{"compound": "NiSe2", "space_group": "P-3m1", "method": "r2SCAN+rVV10", "remark": "without LO-TO splitting", "top zone-centre optical mode [1/cm]": 276}
{"compound": "TiIr7", "space_group": "Fm-3m", "system": "biaxially strained by -2% in the (001) plane", "method": "PBEsol", "remark": "without LO-TO splitting", "top zone-centre optical mode [1/cm]": 234}